Computed values

PW91 predicts that carbon-site sulfur (S_C) in niobium hemicarbide (Nb2C) (space group P-3m1) (x_S = 11.1%) has an electronic density of states near the Fermi level (within about 0.4 eV) of 0.501 states/eV per atom.
LAK predicts that Sn3TaSe8 (space group P2/m) has an electronic density of states near the Fermi level (within about 0.4 eV) of 0.180 states/eV per atom.